{"compound": "conichalcite (CaCu(AsO4)(OH))", "method": "r²SCAN shifted to the HSE06 gap", "refractive index along the a axis at 589 nm": 1.83, "refractive index n_b at 589 nm": 1.79, "index of refraction along c at a wavelength of 589 nm": 1.78, "measured": "refractive index 1.8 (conichalcite, single crystal, at 589 nm, least principal value, natural crystal, minor V for As), refractive index 1.78 (conichalcite, at 589 nm, least principal value, natural sample from Guchab)"}
{"compound": "Sc2HfAs3", "space_group": "I4/mmm", "method": "r2SCAN", "reflectance at a wavelength of 450 nm [%]": 40, "reflectance at a wavelength of 550 nm [%]": 38, "reflectance at a wavelength of 633 nm [%]": 37, "reflectance at a wavelength of 650 nm [%]": 36}
{"compound": "Sc3O3N", "space_group": "P21/m", "method": "HSE06", "theoretical band gap [eV]": 2.44}
{"compound": "Sr2IrSi", "space_group": "Amm2", "system": "193Ir Mössbauer spectrum", "method": "r2SCAN", "isomeric shift of iridium referred to Ir metal [mm/s]": 1.41}
{"compound": "Li4GeSiO6", "space_group": "C2", "method": "r2SCAN", "hole effective mass along [101] [m0]": 1.5, "hole eff. mass (b direction) [m0]": 2.2, "hole eff. mass (2° from [10−1]) [m0]": 5.0}
{"compound": "MgGeP2", "space_group": "P-4m2", "method": "r2SCAN", "electron density-of-states effective mass [m0]": 0.40, "effective density of states at the conduction band edge at room temperature [per cm³]": 6.4e+18, "splitting between the lowest and second-lowest conduction bands [eV]": 0.62, "m_h* [m0]": 0.61, "density-of-states mass m_d* for holes [m0]": 3.7, "N_V (300 K) [per cm³]": 1.8e+20}
{"compound": "Fe3Co4Ga", "space_group": "P4/mmm", "method": "r2SCAN", "normalized volume derivative of the magnetic moment, (V/M)(dM/dV)": 0.30, "modulus of hydrostatic compression [GPa]": 205}
{"compound": "Ba2NiRhSn4", "space_group": "Amm2", "method": "r2SCAN", "ρλ along the worst axis [×10⁻¹⁶ Ω m²]": 31.6}
{"compound": "Ni2MnF6", "space_group": "P-31m", "method": "r²SCAN+U", "stiffness matrix element C11 [GPa]": 165, "stiffness matrix element C12 [GPa]": 87.4, "stiffness matrix element C13 [GPa]": 82.9, "stiffness matrix element C33 [GPa]": 112, "stiffness matrix element C44 [GPa]": 51.4, "stiffness matrix element C15 [GPa]": -3.3}
{"compound": "Ca2Pd5Au4", "space_group": "Fmmm", "method": "r2SCAN", "ε_1 at 633 nm": -3.5, "imaginary part of the dielectric function at 633 nm": 16}
{"compound": "SmAuBi2", "space_group": "P4/nmm", "method": "r²SCAN+rVV10", "average Sm Bader charge [e]": 1.53, "average Au Bader charge [e]": -0.75, "average Bi Bader charge [e]": -0.39}
{"compound": "MgTeO4", "space_group": "Cmmm", "method": "r²SCAN shifted to the HSE06 gap", "absorption threshold for vertical transitions at α = 1 μm⁻¹ [eV]": 3.59, "theoretical absorption onset relative to the band gap [eV]": 0.82, "absorption threshold for vertical transitions at α = 10 μm⁻¹ [eV]": 4.72, "direct contribution to the absorption coefficient at 589 nm [per μm]": 0.00, "limiting efficiency of a 0.5-micrometre-thick solar cell based on the direct absorption spectrum [%]": 1.0}